First-principles data

r²SCAN gives monoclinic FeCr2Te4 (iron chromium telluride) [C2/m, No. 12] an average volume per atom of 24 Å3/atom.

r²SCAN gives orthorhombic Li3Y5W2B20 (lithium yttrium tungsten boride) [Cmmm, No. 65] an enthalpy of formation of -0.5 eV/atom.

r²SCAN gives monoclinic Ba1 H1 I1 Se1 [C2/m, No. 12] a magnetic moment per atom of 0.0 μB/atom.

HSE06 predicts that RbBiClF6 [Pm] has a computed lowest direct bandgap of 3.03 eV.

PBE+D3 gives trigonal Ba1 Mg1 P2 Se6 [P312, No. 149] an average volume per atom of 29 Å3/atom.

r²SCAN predicts that NiS2 [R-3m] has a magnetic moment per atom of 0.0 μB/atom.

r²SCAN gives cubic LuCoRuSn intermetallic [F-43m, No. 216] (spin polarization neglected) an average volume per atom of 16 Å3/atom.

r²SCAN gives orthorhombic DyNiGe3 (dysprosium nickel germanide) [Cmmm, No. 65] an enthalpy of formation of -0.6 eV/atom.

r2SCAN+U predicts that orthorhombic Sr6Mn3O11 (strontium manganese oxide) [Immm, No. 71] has a magnetic moment per atom of 0.0 μB/atom.

PBEsol+DMFT at 600 K predicts that Mn3S4 [P-1] has a relative spectral weight of the magnetic ions at the poorer edge of that gap of 23 %.

r2SCAN+U gives BaFe2O4 [Pc] a magnetic moment per atom of 0.0 μB/atom.

r²SCAN gives cubic ScCo2In intermetallic [Fm-3m, No. 225] a maximum atomic magnetic moment μ_max of 1.44 μB, a saturation magnetization of 0.00 T, an absolute value of the spin polarization at EF of 0.0 % and an E(lowest non-FM order) − E(FM) of -138 meV per magnetic atom.

r²SCAN predicts that tetragonal LiLaC4 (lithium lanthanum carbide) [P4/mmm, No. 123] has a volumetric mass density of 3.14 g/cm3 and a cohesive energy (E_coh) of 5.72 eV/atom.

PBE predicts that tetragonal PbO2 (lead oxide) [P42/nmc, No. 137] has a computed electronic band gap of 0.0 eV. As measured, PbO2 (β, P42/mnm) has an optical gap of 1.7 eV.

HSE06 gives Mg2GeO4 [Fd-3m] a computed lowest direct bandgap of 5.22 eV. Experimentally, Mg2GeO4 (spinel, Fd-3m) has an optical gap of 5.1 eV (film, spectroscopic ellipsometry).

r²SCAN gives tetragonal BaHg2P2 (barium mercury phosphide) [I41/amd, No. 141] a volumetric mass density of 6.51 g/cm3, a signed distance to the hull of all other phases (positive above) of 28 meV per atom and a cohesive energy (E_coh) of 2.52 eV/atom.

HSEsol predicts that orthorhombic RbGaBr4 (rubidium gallium bromide) [Pnma, No. 62] has an enthalpy of formation of -1.3 eV/atom.

r²SCAN gives monoclinic Mn5FeC3 (manganese iron carbide) [P21, No. 4] a maximum atomic magnetic moment μ_max of 2.52 μB, a saturation magnetization of 1.92 T, an absolute value of the spin polarization at EF of 26 % and an E(lowest non-FM order) − E(FM) of 43 meV per magnetic atom.

r²SCAN gives LaCo4Zn [P-6m2] a magnetic moment per atom of 0.9 μB/atom.

r²SCAN gives hexagonal Ge1 Si1 Th1 [P-6m2, No. 187] an enthalpy of formation of -0.6 eV/atom.

r2SCAN+U gives tetragonal Cl5 Cs6 F7 V2 [P4/mmm, No. 123] an enthalpy of formation of -2.7 eV/atom.

PBE predicts that hexagonal Li3Zn2Sn4 intermetallic [P63/mmc, No. 194] has a volumetric mass density of 5.18 g/cm3, a signed distance to the hull of all other phases (positive above) of -30 meV per atom, a cohesive energy (E_coh) of 2.45 eV/atom and a DOS(EF) of 0.22 per eV per atom.

PBE gives hexagonal KPtTl intermetallic [P63/mmc, No. 194] a volumetric mass density of 7.73 g/cm3, a cohesive energy (E_coh) of 2.90 eV/atom and a DOS(EF) of 0.40 per eV per atom.

PBE predicts that cubic perovskite RbPbCl3 [Pm-3m] has a volumetric mass density of 3.56 g/cm3, a signed distance to the hull of all other phases (positive above) of 40 meV per atom and a cohesive energy (E_coh) of 3.11 eV/atom.